Calculated properties

wurtzite GaN (space group P63mc), Pt on Ga's site, charge -1, spin 1, about C3v symmetry, nucleus: Ga with 4 N at 1.91 to 1.97 Å, 3.18 Å from the atom with the most spin, mean of 6 alike / r2SCAN on HSE06 geometries / ⁶⁹Ga quadrupole coupling constant: -12.1 MHz / N↑ − N↓ in the atom's Voronoi cell: 0.008 electrons